[HSE06 ΔSCF on r2SCAN+rVV10 geometries] Si(100)-(2×1) with two F atoms per dimer, one at each end, surface F atom (bonded to Si of the adsorbate; 0.5 Å above the adsorbate-free surface's top heavy atom) beside reacted SiHMe3 (split into C3H9FSi (with F from the slab, with no bond to the surface) and H (on Si)), adsorption density 0.85 nm⁻² (remark: its lab check passed, but had no case like this; other products may be lower): F 1s BE (vs. E_vac of the adsorbate-free surface, one-point calibration to experiment) = 691.57 eV